Calculated properties

C_O with added H near the a-HfO2/a-In2O3 interface, 2.3 Å into the amorphous In2O3 from interface 1 | HSE06 hybrid DFT (remark: one site in one model; includes a wider rearrangement of the stack; an unsure charge correction; the passivant doesn't stay bonded at the defect; its depth differs with its charge; not checked against measurements) | binding energy versus interstitial H 4.9 Å into amorphous In2O3, positive if bound, p-type limit with EF at the a-In2O3 VBM -0.96 eV | H binding energy relative to interstitial H 4.9 Å into a-In2O3, positive if bound, EF at midgap of a-In2O3 -0.96 eV | EB, positive when bound, relative to interstitial H 4.9 Å deep in amorphous In2O3, EF = E_CBM of amorphous In2O3 -0.96 eV